Calculated properties

RPBE ΔSCF on r2SCAN+rVV10 geometries run on pristine cobalt (0001) substrate, C atom (in C6H15NSi; bonded to H, N and 2 C; one of 2 alike) of reacted SiH3(NiPr2) (split into C6H15NSi (on Co) and 2 × H (on Co)), coverage 1.19 × 10¹⁴ cm⁻² (remark: not checked against measurements; other products may be lower; the hole is probably overscreened in this small cell) finished: core-level C 1s binding-energy shift (relative to C bonded to H, N and 2 C in gaseous SiH3(NiPr2), after adding the adsorbate-free surface's work function) = -0.53 eV
DFT-r2SCAN run on alpha-Al2O3 (R-3c), Mg on Al's site next to a vacancy of O, in its lowest form at each charge (remark: not checked against measurements) finished: minimum principal component of the elastic dipole tensor, charge state +1, Fermi level at the valence band maximum (positive for expansion) = 3.8 eV, second-largest principal value of the elastic dipole tensor P_ij at q = +1 with the Fermi level at the valence band edge (positive sign for expansion) = 8.5 eV, P_max(q = +1, E_F = E_VBM), largest eigenvalue of the elastic dipole tensor (positive = expansion) = 14.1 eV
transition-state theory on r2SCAN+rVV10 run on amorphous HfO2 with 6.7 OH per nm², reaction O-H* + HfCp(NMe2)3 → O-Hf(C5H5)(NMe2)2* + HNMe2 (HfCp(NMe2)3 = (cyclopentadienyl)tris(dimethylamido)hafnium) at a full inhibitor layer of acetylacetone (enol) (bound by Hacac + OH* → C5H7O2* + H2O; 3.3 per nm²), 1.19 nm² cell, gas at 10 Pa (remark: not checked against measurements; a higher saddle may lie on the way; a surface atom is drawn up, over an unknown barrier; an unconfirmed saddle; one patch of a glass that a learned potential made; with estimated vibrations) finished: Arrhenius parameter E_a for the rate constant from the adsorbed state at 250 °C = 2.34 eV, base-10 logarithm of the Arrhenius A factor for reaction from the adsorbed precursor state in s⁻¹ at 250 °C = 8.1, log10 of the rate constant from the adsorbed state in s⁻¹ at 250 °C = -14.5, log10 of the rate constant of the reverse reaction in s⁻¹ at 250 °C = 5.6, log10 γ (γ = reaction probability per collision) at 250 °C = -27.6
harmonic transition-state theory on r2SCAN+rVV10//rev-vdW-DF2 run on the reaction CHCHCCCHCHCC* → CCCHCHCC* + C2H2* on Al/Ir-terminated IrAl(110) (remark: the same calculation in rev-vdW-DF2 missed its lab check on barriers) finished: log10 of the forward rate constant in s⁻¹ at 200 °C = -1.7, log10 of the forward rate constant in s⁻¹ at 300 °C = 0.9, log10 of the forward rate constant in s⁻¹ at 400 °C = 2.7, log10 of the backward rate constant in site⁻¹ s⁻¹ at 300 °C and unit coverages = -1.2
RPBE run on one adsorbed Cu atom at a B-type step (triangular microfacet) of Cu(111) with an alternating Cu–Sn step edge (remark: the same calculation in r2SCAN+rVV10 missed its lab check on metal adatoms; the adatom is metastable, as it's lower once it enters or rearranges the surface; the added element's arrangement is assumed) finished: E_ads(step foot) relative to the gas-phase atom (negative = exothermic) = -2.709 eV
r2SCAN on r2SCAN+rVV10 geometries run on half-monolayer (2×1) phase of O in triply coordinated sites on Mo(110), I atom (bonded to Hf, and to Mo of the surface) of intact adsorbed HfI4, coverage 0.89 × 10¹⁴ cm⁻² finished: ground-state partial charge on I from Bader analysis = -0.42 e, Bader charge on I in the core-hole state, including the charge of the hole = 0.02 e, ΔN_Bader of the adsorbate (core-hole state minus ground state, overestimates charge transfer) = 0.66
PBEsol on HSE06 geometries run on alpha-quartz silica (P3221, No. 154), aluminum substitutional on silicon, charge +1, spin 1, about C2 symmetry, nucleus: O with 2 Si at 1.59 to 1.64 Å, 2.55 Å from the atom with the most spin, mean of 2 alike (remark: HSE06, which gave the structure, may spread the hole too far) finished: a_iso(¹⁷O) = -0.64 MHz, ¹⁷O anisotropic hfi parameter (A∥ − a)/2 = -6.00 MHz, eQV_zz/h at the ¹⁷O nucleus = -4.72 MHz, site spin magnetisation (Voronoi-cell integration) = 0.072 electrons
r2SCAN+rVV10 run on H-terminated Si(001)-(2×1) apart from the reaction site, with one subsurface P atom directly below the reaction site, reaction Cl* + H* → HCl(g) (recombinative desorption) at the two atoms of one dimer (Si-Cl and Si-H), A = 2.36 nm² per surface cell (remark: not checked against measurements) finished: E_rxn to fully separated products = 2.17 eV, surface reaction energy excluding product desorption = 1.97 eV, E_des (product) = 0.19 eV
DFT-r2SCAN run on zinc-blende cadmium telluride (F-43m, No. 216), hydrogen interstitial, charge +1, C3v symmetry, local vibrational mode: the 2nd highest of 2, a bend or wag of H across its bond to Te, 2-fold degenerate finished: KE(defect H)/KE(mode) = 0.96
r2SCAN-D4//ωB97X-D3(BJ) run on the gas-phase insertion MoOF4 + SiH2 → MoO(SiH2F)F3 (remark: the same calculation in ωB97M-V missed its lab check on transition metals' reaction enthalpies) finished: heat of reaction ΔH at 298 K = -258.4 kJ/mol
r2SCAN+rVV10 run on one W atom adsorbed on 4% biaxially tensile-strained free-standing pristine graphene (remark: not checked against measurements; assumes that the spin changes freely) finished: E_b for penetration through the sheet, from the landing site = 3.64 eV
DFT-HSE06 run on interstitial O in a stack of orthorhombic Hf0.5Zr0.5O2 between TiN(111) electrodes with 5.6 more O per nm², 1.5 Å from the electrode's outer plane at interface 2, 6.3×10¹³ per cm² (remark: one site in one model; the defect moves or rebonds away from this site; run without spin; only its sign was checked against measurements) finished: electron barrier shift (positive for an increase in effective work function) = 0.29 eV
r2SCAN+rVV10 run on hydroxylated (0001) face of wurtzite-phase ZnO with bridging OH at an areal density of 5.6 nm⁻², band of the antisymmetric C-H stretch of CH3 bonded to Si (6 modes per cell) at the reacting site after the step O-H* + SiMe3(NMe2) → O-SiMe3* + HNMe2, in-plane cell area of 1.1 nm² (remark: such values missed their lab check in r2SCAN+rVV10; the slab has an unscreened polarization field; the product may have lower forms) finished: intensity-weighted mean harmonic frequency = 3080 cm⁻¹, anharmonic vibrational frequency in the Morse approximation = 2951 cm⁻¹, harmonic wavenumber ν̃ of the deuterated analogue (D instead of H) = 2277 cm⁻¹
ωB97X-D3(BJ) run on an intermediate of the gas-phase ligand exchange Mo(CH2CHCH2)Cp(CO)2 + Al(CH3)3 → Mo(CH2CHCH2)(CH3)(CO)2 + Al(CH3)2Cp, singlet, with both the old and the new bonds finished: Mo-C bond length (bond that breaks during the reaction) = 2.55 Å, Mo-C Mayer bond order (bond broken by the reaction) = 0.61, Al-C bond length (bond that breaks during the reaction) = 2.03 Å, Al-C Mayer bond order (bond broken by the reaction) = 0.76, molybdenum–carbon distance for the bond that the reaction forms = 2.51 Å, Mayer bond order for the molybdenum–carbon bond established in the course of the reaction = 0.38
ωB97M-V/SMD//B3LYP-D4 run on the third intermediate in the aqueous cleavage of the Si-N bond of Si(NH2)3-NH2 (a cluster model of silicon nitride) by H3PO4 with H3O⁺, 3 further explicit waters, etchant at 1 mol/L, its parts already together, associative path; at this point: adduct finished: Wiberg bond order between the central Si and the leaving N = 0.46, q_IAO(central Si) = 1.76 e, IAO-derived partial atomic charge on the N being displaced = -0.76 e, Si-O Wiberg bond order (new bond) = 0.76
ωB97M-V without VV10//ωB97X-D3(BJ) run on gaseous Ir(EtCp)(C2H4)2, name: (ethylcyclopentadienyl)bis(ethylene)iridium finished: total dipole moment = 1.96 D